Calculated properties

parallel bilayer of BN midway between Ab Bc and Ab Ca stacking, under a vertical pressure of 8 GPa, sites lettered from the bottom, anions in capitals by r2SCAN+rVV10 (remark: not checked against measurements) => energy (enthalpy) relative to Ab Bc stacking 13.64 meV per unit cell, spacing of the atomic planes bounding the van der Waals gap 2.948 Å